{"formula": "Sc2VAuN", "sg": "P4/mmm", "case": "197Au Mössbauer spectroscopy", "xc": "r²SCAN", "ΔEQ(Au) [mm/s]": 1.34, "Vzz(Au) [×10²¹ V/m²]": 12.4, "gold electric field gradient (EFG) asymmetry parameter": 0.30}
{"formula": "ordered Sr2In0.5Ga0.5", "sg": "P-1", "xc": "r²SCAN", "Ga quadrupolar coupling magnitude [MHz]": 21.9, "highest ν_NQR(Ga) [MHz]": 12.5}
{"formula": "NiMn2Se4", "sg": "C2/m", "xc": "r²SCAN+SOC", "anisotropy constant K [MJ/m³]": 0.25, "anisotropy energy E_ani [meV per magnetic atom]": 0.069, "magnetocrystalline anisotropy field μ₀H_A [T]": 1.2, "κ (magnetic hardness)": 1.07, "theoretical maximum energy product [kJ/m³]": 55}
{"formula": "SrCeN2(10-14) [R-3m] with a NbP(001) [I4_1md] overlayer", "xc": "r²SCAN+rVV10 with HSE06 band edges", "remark": "this method failed a lab check: a barrier's change between two metals on one substrate", "n-type SBH [eV]": 1.46, "p-type SBH [eV]": 0.51}
{"formula": "FeRh2Ir", "sg": "I4/mmm", "xc": "r²SCAN+SOC", "anisotropy constant K [MJ/m³]": 0.0004, "anisotropy energy E_ani [meV per magnetic atom]": 0.0001}
{"formula": "CoIrPd", "sg": "Pmmn", "xc": "r²SCAN+SOC", "anisotropy constant K [MJ/m³]": 4.63, "anisotropy energy E_ani [meV per magnetic atom]": 1.2, "magnetocrystalline anisotropy field μ₀H_A [T]": 19, "κ (magnetic hardness)": 3.96, "theoretical maximum energy product [kJ/m³]": 74}
{"formula": "RbHgF3(100) [Pm-3m]/CuRhO2(10-14) [R-3m] heterostructure", "xc": "r²SCAN+rVV10 with HSE06 band edges", "VBO (RbHgF3 relative to CuRhO2) [eV]": -0.58, "CBO (RbHgF3 relative to CuRhO2) [eV]": -0.62}
{"formula": "MgFe2P2", "sg": "I4/mmm", "xc": "r²SCAN+SOC", "anisotropy constant K [MJ/m³]": 0.49, "anisotropy energy E_ani [meV per magnetic atom]": 0.098}
{"formula": "MnAu2Zn2", "sg": "C2/m", "xc": "r²SCAN+SOC", "anisotropy constant K [MJ/m³]": 0.53, "anisotropy energy E_ani [meV per magnetic atom]": 0.26}
{"formula": "CoRuRh2Ir4", "sg": "P2/m", "xc": "r²SCAN+SOC", "m_orb(Co) for M ∥ [1 0 −0.06] [μ_B]": 0.067, "m_orb(Co) for M ∥ [0.55 0 1] [μ_B]": 0.084}
{"formula": "Fd-3m YPt2(110) on Pn-3m Cu2O(110)", "xc": "r²SCAN+rVV10", "remark": "this method failed a lab check: work of separation", "work of separation W_sep [J m⁻²]": 3.33}
{"formula": "Hf3VRu2", "sg": "P4/mmm", "xc": "r²SCAN+SOC", "anisotropy constant K [MJ/m³]": 0.94, "anisotropy energy E_ani [meV per magnetic atom]": 0.61}
{"formula": "F-43m CdSe(110) on F-43m CdS(110)", "xc": "r²SCAN+rVV10", "shortest interatomic distance across the interface [Å]": 2.53, "interface dipole [eV]": 0.00}
{"formula": "stibnite Sb2S3", "sg": "Pnma", "xc": "r²SCAN+SOC", "a-axis Seebeck coefficient αa (undoped, T = 600 K) [μV/K]": 262, "Seebeck tensor component Sbb at 600 K without doping [μV/K]": -834, "intrinsic Seebeck coefficient along the c axis at 600 K [μV/K]": 62, "intrinsic Seebeck coefficient along the c axis at 900 K [μV/K]": 3}
{"formula": "ZnC4O4·2H2O", "sg": "C2/c", "case": "p-type conduction", "xc": "HSE06+SOC", "remark": "The holes are so heavy that they may hop rather than move in bands, which the calculation assumes", "thermopower at 300 K for a doping level of 1e+18 cm⁻³ [μV/K]": 751, "thermopower at 300 K for a doping level of 1e+19 cm⁻³ [μV/K]": 552, "thermopower at 300 K for a doping level of 1e+20 cm⁻³ [μV/K]": 354, "thermopower at 300 K for a doping level of 1e+21 cm⁻³ [μV/K]": 152}
{"formula": "La2Ti2O5Se2", "sg": "C2/m", "xc": "r²SCAN", "phonon free energy at 50 K [meV/atom]": 51, "phonon free energy at 100 K [meV/atom]": 49, "phonon free energy at 200 K [meV/atom]": 36, "phonon free energy at 298 K [meV/atom]": 15, "phonon free energy at 600 K [meV/atom]": -91, "phonon free energy at 1000 K [meV/atom]": -287}
{"formula": "Bi2O2Te(103) [I4/mmm]/NaBr(100) [Fm-3m] heterostructure", "xc": "r²SCAN+rVV10 with HSE06 band edges", "CBO (Bi2O2Te relative to NaBr) [eV]": -3.04}
{"formula": "Zr2Mo3Mn", "sg": "R-3m", "xc": "r²SCAN", "remark": "With all its spins parallel, the crystal lies 32 meV per spin above this order in r2SCAN, which is far more than in the model. So its spins don't follow the model, and none of these values can be relied on", "AFM–PM transition temperature TN [K]": 246, "mean-field transition temperature TMF [K]": 414, "ΘCW [K]": 311, "magnon energy bandwidth [meV]": 169, "spin-wave velocity vsw (maximum) [km/s]": 13}
{"formula": "BaPtAuSb2", "sg": "P2_1/m", "xc": "r²SCAN+rVV10", "Vzz(Au) [×10²¹ V/m²]": -5.50, "gold electric field gradient (EFG) asymmetry parameter": 0.74, "Au quadrupolar coupling magnitude [MHz]": 72.7, "highest ν_NQR(Au) [MHz]": 39.5}
{"formula": "MnPd6Cu2", "sg": "C2/m", "xc": "r²SCAN+SOC", "anisotropy constant K [MJ/m³]": 0.52, "anisotropy energy E_ani [meV per magnetic atom]": 0.42, "magnetocrystalline anisotropy field μ₀H_A [T]": 2.7, "κ (magnetic hardness)": 1.69, "theoretical maximum energy product [kJ/m³]": 45}
{"formula": "ZnSeF", "sg": "C2", "xc": "r²SCAN", "per-axis rms displacement of Zn atoms from equilibrium at 0 K [Å]": 0.051, "per-axis rms displacement of Se atoms from equilibrium at 0 K [Å]": 0.048, "per-axis rms displacement of F atoms from equilibrium at 0 K [Å]": 0.076}
{"formula": "PrO(NO3)", "sg": "Aem2", "xc": "r²SCAN+rVV10 shifted to the HSE06 gap", "remark": "4f levels left out", "direct absorption onset at α = 10 μm⁻¹ [eV]": 6.09}
{"formula": "CuNiP2O7", "sg": "C2", "xc": "r²SCAN+U", "rms displacement u_rms of P along [100] at T = 298 K [Å]": 0.067, "rms displacement of P along the b axis at 298 K [Å]": 0.067, "rms displacement of P along c at 298 K [Å]": 0.064, "rms displacement u_rms of O along [100] at T = 298 K [Å]": 0.101, "rms displacement of O along the b axis at 298 K [Å]": 0.094, "rms displacement of O along c at 298 K [Å]": 0.097}
{"formula": "K3NpSn2Te6", "sg": "C2/m", "xc": "r²SCAN+rVV10", "convex hull distance ΔE_hull [meV/atom]": 43}
{"formula": "Pd3Pt4Sb", "sg": "I4/mmm", "xc": "r²SCAN", "Vzz(Pt) [×10²¹ V/m²]": -8.57, "platinum electric field gradient (EFG) asymmetry parameter": 0.18}
{"formula": "BaIr3Si7", "sg": "R-3c", "xc": "r²SCAN", "Vzz(Ir) [×10²¹ V/m²]": 6.53, "iridium electric field gradient (EFG) asymmetry parameter": 0.66}
{"formula": "PdGeSeS2", "sg": "C2/m", "case": "Gd_Pd center, under the most favorable growth conditions for the defect", "xc": "r²SCAN+rVV10 with HSE06 band edges", "defect formation energy at the valence band maximum (q = +1) [eV]": 0.53, "defect formation energy at the valence band maximum (q = 0) [eV]": 2.17, "defect formation energy at the valence band maximum (q = -1) [eV]": 4.08}
{"formula": "rhombohedral LaAlO3", "sg": "R-3c", "case": "V_O-Ca_La complex", "xc": "r²SCAN", "remark": "a level of Ca_La–v_O may be missing", "trap level Et − Ev (+/0) [eV]": 3.01, "trap level Et − Ev (0/-) [eV]": 3.40}
{"formula": "InGaAs2(110)/Sn interface", "xc": "r²SCAN with HSE06 band edges", "remark": "this method failed a lab check: a barrier's change between two contacts on one III–V crystal; this method failed a lab check: a barrier's change between two nitrides or other such compounds on Si or Ge", "n-type SBH [eV]": -0.11, "p-type SBH [eV]": 0.62}
{"formula": "K2NpI2Cl4", "sg": "C2/m", "xc": "r²SCAN+rVV10 shifted to the HSE06 gap", "static refractive index n(0)": 1.82, "high-frequency dielectric constant": 3.32, "n(589 nm)": 1.88, "long-wavelength birefringence": 0.104, "double refraction for 589 nm light": 0.139, "reciprocal dispersive power": 15}
{"formula": "PbAu2Cl8", "sg": "I422", "case": "197Au Mössbauer spectrum", "xc": "r²SCAN+rVV10", "ΔEQ(Au) [mm/s]": 0.13, "Vzz(Au) [×10²¹ V/m²]": 1.10, "gold electric field gradient (EFG) asymmetry parameter": 0.88}
{"formula": "Mg2Pt3O8", "sg": "R-3m", "xc": "r²SCAN", "h⁺ polaron eff. mass [mₑ]": 4.0}